Calculated properties

crystal, space group, functional, energy of formation [eV/atom]
Cu₂Rh₄WMo, #65, HSE, -0.19